Compound, Case, Theory, Remark, Mean energy of the third-lowest majority-spin Nb d level in the conduction band (above the valence band edge) [eV], Bottom of the third-lowest majority-spin Nb d level in the conduction band (above the valence band edge) [eV], Top of the third-lowest majority-spin Nb d level in the conduction band (above the valence band edge) [eV], Filling of the third-lowest majority-spin Nb d level in the conduction band [%], Share on Nb of the third-lowest majority-spin Nb d level in the conduction band [%]
hexagonal ZnO (P63mc) with Nb substituting for 6.25% of the Zn atoms (2.6×10²¹ cm⁻³), "neutral dopants on a regular lattice, r2SCAN cell of the dopant-free crystal, SOC off", TASK on r2SCAN geometries, not checked against measurements, 5.03, 4.56, 6.10, 0.0, 56
R3m-phase InGaZnO4 doped on the Ga site at Nb/(Nb + Ga) = 25 at.% (3.1×10²¹ Nb atoms/cm³), "non-SOC calculation, crystal with distinct Ga and Zn layers, ordered array of charge-neutral dopants, local symmetry C_s, undoped lattice constants from r2SCAN", DFT-r2SCAN, "not checked against measurements; another form is close in energy, and other methods may prefer it; dopant states pin the Fermi level, so the carrier count is an estimate", 4.16, 3.74, 4.78, 0.0, 61